Computed values

When GaZn2LiSe4 (I-42m) is calculated with r2SCANh, the calculated largest gap near EF is 2.870 eV and the calculated gap between the highest occupied and lowest unoccupied levels is 2.870 eV.
When a Sn substitutional on Si (Sn_Si) in Ti2CSi (P6_3/mmc) (1 out of 8) is calculated with GGA-PBEsol, the substitutional energy is 0.56 eV.